Calculated properties

Mo$_{3}$Zn$_{3}$C in Fd-3m was studied in r²SCAN, where its ΔH$_{f}$ equals -0.1 eV/atom. Within r2SCAN + SOC, ScInS$_{3}$ in P2$_{1}$/m is found to have a spin-splitting energy ΔE (VB) of 0.00 meV, a valence-band spin-splitting constant of 0.00 eV Å, a CB spin splitting of 0.00 meV and a conduction-band spin-splitting constant α of 0.00 eV Å. Mg$_{2}$Rh$_{3}$Ge in P-3m1 was studied in r²SCAN, where its imaginary part of the dielectric constant due to interband transitions at 0.5 eV equals 29, its imaginary part of the dielectric constant due to interband transitions at 0.75 eV equals 29, its imaginary part of the dielectric constant due to interband transitions at 1 eV equals 24, its imaginary part of the dielectric constant due to interband transitions at 1.25 eV equals 23, its imaginary part of the dielectric constant due to interband transitions at 1.5 eV equals 22 and its imaginary part of the dielectric constant due to interband transitions at 2 eV equals 17. Cu$_{2}$PS$_{3}$ in Imm2 was studied in r²SCAN, where its shear elastic modulus equals 35.5 GPa, its modulus of elasticity in tension equals 92.6 GPa, its Poisson's ratio equals 0.30, its mass per unit volume equals 4.06 g/cm3, its bulk modulus under hydrostatic loading equals 77.8 GPa and its A$_{U}$ equals 1.1. Within r²SCAN, alpha-AgF2 in Pbca is found to have an elastic constant C$_{11}$ of 77.3 GPa, an elastic constant C$_{12}$ of 53.7 GPa, an elastic constant C$_{13}$ of 45.2 GPa, an elastic constant C$_{22}$ of 113 GPa, an elastic constant C$_{23}$ of 39.3 GPa and an elastic constant C$_{33}$ of 62.9 GPa. Pb2US4I in C2/m was studied in r2SCAN+rVV10, where its net magnetization equals 0.0 μB per atom. CuCrW$_{2}$O$_{8}$ in C2/c was studied in r2SCAN+U, where its ⟨q$_{Bader}$⟩(Cu) equals 1.01 e, its ⟨q$_{Bader}$⟩(Cr) equals 1.95 e, its ⟨q$_{Bader}$⟩(W) equals 3.12 e and its ⟨q$_{Bader}$⟩(O) equals -1.15 e. Within r2SCAN+rVV10, TlH$_{2}$I$_{3}$ in C2/c is found to have a distance to the convex hull of 61 meV/atom, a cohesive energy of 2.09 eV/atom, a mass per unit volume of 5.24 g/cm3 and a formation energy with SOC of -0.157 eV/atom. NdIr2B2 in Fddd was studied in r²SCAN, where its average interband ε₂ between 800 and 2500 nm equals 18. Within r²SCAN, LiRaGaF$_{6}$ in P312 is found to have a ⟨q$_{Bader}$⟩(Li) of 0.92 e, a ⟨q$_{Bader}$⟩(Ra) of 1.81 e, a ⟨q$_{Bader}$⟩(Ga) of 2.19 e and a ⟨q$_{Bader}$⟩(F) of -0.82 e. Ti$_{4}$Ni$_{15}$Al in P4/mmm was studied in r²SCAN, where its average Bader volume per Ti atom equals 8.8 Å^3, its average Bader volume per Ni atom equals 12.4 Å^3 and its average Bader volume per Al atom equals 5.2 Å^3. Within r²SCAN, Pt2TeSe3 in C2/m is found to have a r2SCAN band gap before spin-orbit correction of 0.14 eV. Within r²SCAN, Ca$_{3}$YIn$_{2}$ in Pmc2$_{1}$ is found to have a ρ × λ (worst axis) of 52.4 ×10⁻¹⁶ Ω m². SrZnSb2 in Pnma was studied in r2SCAN+rVV10, where its reflectance trough wavelength equals 540 nm and its reflectance R(λ$_{dip}$) equals 35 %. Within r²SCAN, VPd$_{6}$Sn in P4/mmm is found to have a vanadium 3d density of states at the Fermi energy per eV per vanadium atom of 1.18, a palladium 4d density of states at the Fermi energy per eV per palladium atom of 0.20, a tin 5s density of states at the Fermi energy per eV per tin atom of 0.041 and a tin 5p density of states at the Fermi energy per eV per tin atom of 0.33. RbNa$_{2}$TlBr$_{6}$ in R3 was studied in r2SCAN+rVV10 shifted to the HSE06 gap, where its computed optical absorption onset relative to E$_{g}$ equals 0.03 eV, its absorption threshold for vertical transitions at α = 10 μm⁻¹ equals 2.89 eV, its absorption coefficient at 589 nm from direct transitions equals 0.00 per μm and its ideal solar cell efficiency for a 0.5 μm thick absorber with direct absorption only equals 8.4 %. Within r²SCAN, LaAgAl$_{5}$ in P4/mmm is found to have a real permittivity ε′ at 633 nm of 0.18 and an ε$_{2}$ at 633 nm of 30. Within r²SCAN, CaCu3Ga5 in Cmcm is found to have a bandwidth of hyperbolic dispersion of 0.00 eV and an average interband ε₂ between 800 and 2500 nm of 48. Ni$_{2}$IrZn$_{6}$ in P-3m1 was studied in r²SCAN, where its ΔH$_{f}$ equals -0.2 eV/atom. Within r²SCAN, Ti$_{2}$Ir$_{6}$B in P4/mmm is found to have a real permittivity ε′ at 633 nm of 29 and an ε$_{2}$ at 633 nm of 33. Within r²SCAN, Y$_{2}$Pd$_{2}$In in Cmmm is found to have an electronic DOS at the Fermi energy of 0.46 per eV per atom. Within r²SCAN, Ti$_{2}$Ni$_{2}$Ga in P4/mbm is found to have an electronic DOS at the Fermi energy of 0.52 per eV per atom. Within r²SCAN, GdMgZn$_{2}$ in Fm-3m is found to have an intensity reflection coefficient at 450 nm of 49 %, an intensity reflection coefficient at 550 nm of 56 %, an intensity reflection coefficient at 633 nm of 54 % and an intensity reflection coefficient at 650 nm of 52 %. C$_{2}$H$_{10}$Br$_{2}$N$_{4}$OS$_{2}$ in P2/c was studied in r2SCAN+rVV10, where its valence-band separation E$_{v1}$ − E$_{v2}$ equals 0.00 eV.